## amorphous In-Ga oxide (In:Ga = 1:2), Ga atom (neighbours O at 1.84, 1.93, 1.94, 1.97 and 1.99 Å; nearest metal Ga at 3.02 Å; 2.48 Å from the defect) at interstitial H (charge +1; as a hydroxyl; nearest metals Ga at 2.5 Å, Ga at 2.5 Å, Ga at 2.7 Å, Ga at 3.3 Å and Ga at 3.5 Å)
r2SCAN ΔSCF results
remark: not checked against measurements; a learned potential made the glass; without the cell's charged background, about 0.2 eV higher per unit of positive charge
core-level Ga 2p binding-energy shift (relative to its element's mean in the defect-free film): 0.23 eV